Simulation summary

compound, symmetry, case, theory, remark, result
Ta2N, No. 162, "interstitial F, ground-state configuration, F adjacent to 4 Ta and 3 N, for HF reacting to give dissolved F and free H2", r2SCAN+rVV10 on rescaled r2SCAN geometries, not checked against measurements, solution energy (without zero-point energy) 2.30 eV; solution energy (with zero-point energy from r2SCAN) 2.27 eV
Rh interstitial in a-Ta75Si25, -, "initial guess: largest voids, structure relaxed, mean across sites", RPBE on r2SCAN geometries, not checked against measurements; a learned potential made the glass, solution energy (against bulk Rh) -0.13 eV
Fe interstitial in a-SiO2, -, "q = +1, midgap Fermi level, mean over the most stable site in each supercell", DD-PBE0 on r2SCAN geometries, not checked against measurements; a learned potential made the glass, solution energy (against a free Fe atom) -1.60 eV
"interstitial In in p-OSG (SiCOH), CH3/Si = 2/3", -, "q = +1, midgap Fermi level, mean over the most stable site in each supercell", PBEsol on r2SCAN geometries, not checked against measurements; the glass is a bond-switching model, solution energy (against bulk In) 1.06 eV; solution energy (against a free In atom) -1.66 eV